Simulation summary

r²SCAN gives a crystalline Nb3HfN4/ZrO2 stack, with 7 O/nm² at the interface (remark: a learned potential made the glass; this method failed its lab check) an effective work function of 4.972 eV.

r²SCAN predicts that a crystalline Ta3Mo/ZrO2 stack, with 2 O/nm² at the interface (remark: a learned potential made the glass; this method failed its lab check) has an effective work function of 3.607 eV.